DFT results

Au4In7Bi in Amm2, #38; PET-OMat-S (machine-learned potential); V/N: 26 A^3/atom